Calculations on the C-Ti pair (C_O–Ti_Ga) in beta-gallium(III) oxide (No. 12) (most favourable atomic arrangement for each defect charge) with HSE06 (remark: not checked against measurements) yield a relaxation volume in charge state +1 with the Fermi level at the valence band maximum of 5.6 Å3, a relaxation volume in charge state +1 with the Fermi level at the conduction band minimum of 13.0 Å3, a dE_f/dε_∥ ((001) biaxial strain, tension positive, charge state +1, EF = E_VBM) of -228 meV/% and a strain coefficient of the formation energy for uniaxial stress along [100], tension positive, charge state q = +1, EF = VBM of -103 meV/%.

With RPBE, we obtain for Re on Pt's site in Pt (Fm-3m) (remark: the same calculation in PBEsol missed its lab check) an Ω_rel of -1.4 Å3, a biaxial strain coefficient of the formation energy, (111) plane, tensile strain positive of 15 meV/% and a strain derivative of the defect formation energy under uniaxial tension along [100] of 3 meV/%.

With HSE06, we obtain for a Zn atom occupying a Si lattice site (Zn_Si) in 4H-silicon carbide (most favourable atomic arrangement for each defect charge) (remark: not checked against measurements) a relaxation volume in charge state -2 with the Fermi level at the valence band maximum of 5.9 Å3, a relaxation volume in charge state -2 with the Fermi level at the conduction band minimum of 5.1 Å3, a dE_f/dε_∥ ((001) biaxial strain, tension positive, charge state -2, EF = E_VBM) of -90 meV/% and a strain coefficient of the formation energy for uniaxial stress along [100], tension positive, charge state q = -2, EF = VBM of -35 meV/%.

With HSE06, we obtain for interstitial Cl in wurtzite BeO (P63mc) (in the lowest form on its migration path) (remark: a rival form or path lies close; not checked against measurements) a relaxation volume in charge state -1 with the Fermi level at the valence band maximum of 27.6 Å3 and a relaxation volume in charge state -1 with the Fermi level at the conduction band minimum of 19.6 Å3.

With r2SCAN, we obtain for substitutional La (La_Rh) in rhodium metal (No. 225) a defect relaxation volume (216-site supercell) of 14.1 Å3, a nearest defect atom–Rh distance of 2.79 Å and a net atomic charge of the La defect atom from Bader analysis of 1.20 e.

Calculations on the Al-vacancy pair (Al_Ga–V_Ga) in zinc-blende gallium(III) phosphide (No. 216) (lowest-energy structure on the migration pathway) with r2SCAN (remark: a rival form or path lies close; not checked against measurements) yield a relaxation volume in charge state -3 with the Fermi level at the valence band maximum of -11.0 Å3 and a relaxation volume in charge state -3 with the Fermi level at the conduction band minimum of -1.8 Å3.

With DD-r2SCAN, we obtain for interstitial B (Bᵢ) in zinc-blende boron nitride (most favourable atomic arrangement for each defect charge) (remark: not checked against measurements) a relaxation volume in charge state +3 with the Fermi level at the valence band maximum of 7.9 Å3, a relaxation volume in charge state +3 with the Fermi level at the conduction band minimum of 9.7 Å3, a dE_f/dε_∥ ((001) biaxial strain, tension positive, charge state +3, EF = E_VBM) of -317 meV/% and a strain coefficient of the formation energy for uniaxial stress along [110], tension positive, charge state q = +3, EF = VBM of -160 meV/%.

Calculations on off-center substitutional Cl at the Hf site in hafnium disilicide (No. 63) with r2SCAN yield a defect relaxation volume (216-site supercell) of 11.1 Å3, a nearest defect atom–Si distance of 2.43 Å, a distance of the Cl defect atom from the centre of its site of 0.82 Å and a net atomic charge of the Cl defect atom from Bader analysis of -0.86 e.

Calculations on a vacancy of As in zinc-blende AlAs (F-43m) (in its lowest form at each charge) with HSE06 (remark: not checked against measurements) yield a relaxation volume in charge state +3 with the Fermi level at the valence band maximum of 19.7 Å3, a relaxation volume in charge state +3 with the Fermi level at the conduction band minimum of 9.4 Å3, a dE_f/dε_∥ ((001) biaxial strain, tension positive, charge state +3, EF = E_VBM) of -97 meV/% and a strain coefficient of the formation energy for uniaxial stress along [110], tension positive, charge state q = +3, EF = VBM of -48 meV/%.

Calculations on the Si-Si pair (Si_Al–Si_Al) in wurtzite aluminum nitride (No. 186) (most favourable atomic arrangement for each defect charge) with DD-r2SCAN (remark: the pair may not be bound; not checked against measurements) yield a relaxation volume in charge state +2 with the Fermi level at the valence band maximum of -6.2 Å3, a relaxation volume in charge state +2 with the Fermi level at the conduction band minimum of 7.9 Å3, a dE_f/dε_∥ ((001) biaxial strain, tension positive, charge state +2, EF = E_VBM) of 340 meV/%, a strain sensitivity of the defect formation energy under [100] uniaxial tensile stress, signed minimum over orientations (q = +2, Fermi level at VBM) of 121 meV/% and a max. dE_f/dε over orientations (uniaxial stress ∥ [100], tensile ε > 0, q = +2, EF = E_VBM) of 122 meV/%.

With DD-r2SCAN, we obtain for a Rh atom occupying a Hf lattice site (Rh_Hf) in HZO (No. 7) (chemically ordered alloy, most stable configuration at every charge state) (remark: not checked against measurements) an Ω_rel at q = 0 of -0.8 Å3.

With r2SCAN, we obtain for antisite Mo on the Al sublattice (Mo_Al) in Mo₃Al (No. 223) a defect relaxation volume (216-site supercell) of 3.9 Å3, a nearest defect atom–Mo distance of 2.78 Å and a net atomic charge of the Mo defect atom from Bader analysis of -0.05 e.

With r2SCAN, we obtain for substitutional Sb (Sb_C) in carbon (No. 227) (most favourable atomic arrangement for each defect charge) an Ω_rel at q = 0 of 18.0 Å3, a slope of the defect formation energy versus biaxial strain in the (001) plane (tensile positive) for charge state 0 of -906 meV/%, a rate of change of the formation energy with uniaxial-stress tensile strain along [110], q = 0, lowest value over orientations of -506 meV/% and a strain derivative of the defect formation energy for uniaxial stress along [110] (tensile strain positive), charge state 0, maximum over defect orientations of -388 meV/%.

Calculations on Ge on Ni's site in NiAl (Pm-3m) with r2SCAN yield a defect relaxation volume (216-site supercell) of 7.6 Å3, a nearest defect atom–Al distance of 2.59 Å and a net atomic charge of the Ge defect atom from Bader analysis of -1.62 e.

Calculations on an interstitial B atom (Bᵢ) in quartz (silicon dioxide) (No. 154) (most favourable atomic arrangement for each defect charge) with r2SCAN (remark: not checked against measurements) yield a relaxation volume in charge state -1 with the Fermi level at the valence band maximum of 29.3 Å3, a relaxation volume in charge state -1 with the Fermi level at the conduction band minimum of 14.4 Å3, a dE_f/dε_∥ ((001) biaxial strain, tension positive, charge state -1, EF = E_VBM) of -149 meV/%, a strain sensitivity of the defect formation energy under [100] uniaxial tensile stress, signed minimum over orientations (q = -1, Fermi level at VBM) of -105 meV/% and a max. dE_f/dε over orientations (uniaxial stress ∥ [100], tensile ε > 0, q = -1, EF = E_VBM) of -35 meV/%.

Calculations on Ti vacancy in TiSi (Pnma) with r2SCAN yield a defect relaxation volume (96-site supercell) of -2.0 Å3.